Simulation summary

HISS predicts that the intermetallic CaRuSn (100) surface [P4/nmm, no. 129] (11.3-Å-thick slab) has a work function of 3.60 eV. vdW-DF2 predicts that the (110) surface of Ba2CaRuO6 [Fm-3m] (8.8 Å film) (remark: not the ground state) has a work function of 4.20 eV.